DFT results

1. Ti3B4 (space group No. 71): r²SCAN orientation-averaged linear CTE (1000 K) 8.1 10⁻⁶/K, orientation-averaged linear CTE (1300 K) 8.3 10⁻⁶/K
2. Ni2In-type CaF2 (space group No. 194), mobile holes (h⁺): HSE06 + SOC thermoelectric power (TEP) at 600 K with doping of 1e+18 per cubic centimetre 775 μV K⁻¹, thermoelectric power (TEP) at 600 K with doping of 1e+19 per cubic centimetre 577 μV K⁻¹, thermoelectric power (TEP) at 600 K with doping of 1e+20 per cubic centimetre 381 μV K⁻¹, thermoelectric power (TEP) at 600 K with doping of 1e+21 per cubic centimetre 199 μV K⁻¹
3. CoPt3 (space group Pm-3m): GGA-PBEsol electrical resistivity at 300 K 7.7 μΩ·cm
4. PrPt2 (space group Fd-3m): r2SCAN + SOC (remark: The undoped crystal's own electrons and holes change the coefficient by 10 μV/K or more up to 10²¹ per cm³ at 300 K, up to 10²¹ at 600 K and up to 10²¹ at 900 K, and the second set's often at heavier doping and lower temperature too. Those values hang on the overlap, and on giving electrons and holes the same relaxation time) n_i at 300 K 1.4e+21 per cm³, n_i at 600 K 1.5e+21 per cm³, n_i at 900 K 1.7e+21 per cm³
5. AgAl5Se8 (space group No. 111), free carriers (electrons): r2SCAN + SOC maximum PF/τ at 300 K 7.9 ×10¹⁰ W/(m K² s), maximum PF/τ at 600 K 28 ×10¹⁰ W/(m K² s), maximum PF/τ at 900 K 55 ×10¹⁰ W/(m K² s)
6. InGeMoO6 (space group No. 102): r2SCAN+U and HSE06 highest polar LO phonon frequency 792 1/cm
7. CaF2-type UN2: HSE06 + SOC undoped Seebeck coefficient α at 900 K (scattering rate ∝ DOS) 86 μV K⁻¹
8. Tb3NS3 (space group No. 62), at 600 kelvin: r²SCAN median mean free path Λ of thermal energy carriers 9.3 nm, median group speed of heat-conducting phonon modes 1.9 km s⁻¹, median lifetime of heat-carrying phonons 5.1 ps
9. RhSeF (space group No. 156): r2SCAN and r2SCAN+rVV10 (remark: signs depend on the cell's orientation) linear electro-optic coefficient r51 -4.26 pm/V, linear electro-optic coefficient r22 -4.00 pm/V, linear electro-optic coefficient r13 -2.45 pm/V, linear electro-optic coefficient r33 -1.32 pm/V
10. CoAuO2 (space group No. 194), at 600 kelvin: r2SCAN+U 50% thermal conductivity accumulation frequency 157 1/cm, 90% thermal conductivity accumulation frequency 325 1/cm
11. HgCdTeSe (space group No. 160), mobile holes (h⁺): r2SCAN + SOC (remark: The undoped crystal's own electrons and holes change the coefficient by 10 μV/K or more up to 10¹⁹ per cm³ at 300 K, up to 10¹⁹ at 600 K and up to 10²⁰ at 900 K, and the second set's often at heavier doping and lower temperature too. Those values, of which some even have their sign reversed, hang on the overlap, and on giving electrons and holes the same relaxation time. r2SCAN can close a real gap. HSE06 gives these bands a gap of 0.10 eV) thermoelectric power (TEP) at 300 K with doping of 1e+18 per cubic centimetre 31 μV K⁻¹, thermoelectric power (TEP) at 300 K with doping of 1e+19 per cubic centimetre 135 μV K⁻¹, thermoelectric power (TEP) at 300 K with doping of 1e+20 per cubic centimetre 69 μV K⁻¹, thermoelectric power (TEP) at 300 K with doping of 1e+21 per cubic centimetre 23 μV K⁻¹
12. Ca3In2O6 (space group Pmc21): r²SCAN (remark: signs depend on the cell's orientation) linear electro-optic coefficient r33 -2.55 pm/V, linear electro-optic coefficient r13 -0.91 pm/V, linear electro-optic coefficient r23 -0.91 pm/V, linear electro-optic coefficient r42 -0.13 pm/V, linear electro-optic coefficient r51 -0.04 pm/V